DFT results

## orthorhombic BaSrHgP₂ (No. 36)
PBEsol results
electron effective mass m*: 0.15 m_e

## trigonal Rb₃Cl₂Br (No. 164), same cell size and shape as K₃Cl₂Br
PBEsol+D3 results
electron effective mass m*: 0.39 m_e

## YTaO4 (Cmc21)
PBEsol results
remark: doubtful
electron effective mass m*: 1.63 m_e

## Pb2HfSnO6 (Fm-3m)
MS1 results
electron effective mass m*: 0.29 m_e

## CsNa2AgO2 (I4/mmm)
PBEsol results
remark: doubtful
electron effective mass m*: 0.51 m_e

## rhombohedral Ba₂ZnSeO₆ (No. 166)
r2SCAN results
electron effective mass m*: 0.35 m_e

## tetragonal K₂MnCl₄Br₂ (No. 139), -1.2% [001] uniaxial strain
LDA results
electron effective mass m*: 0.62 m_e

## C28H24N2O4S4 (P-1)
optB88-vdW results
electron effective mass m*: 2.26 m_e

## PbZrSi2O7 (C2), on the lattice of CaZrSi2O7
vdW-DF results
remark: doubtful
electron effective mass m*: 1.09 m_e

## orthorhombic BeZn₃SeTe₃ (No. 38)
TASK results
electron effective mass m*: 0.20 m_e

## cubic GeHfO₃ (No. 221), at 6 GPa
BLYP results
electron effective mass m*: 0.29 m_e

## indium monoselenide (InSe), two-dimensional (2D) nanosheet, +1.6% uniaxial strain along the shortest lattice vector
PBEsol results
electron effective mass m*: 0.17 m_e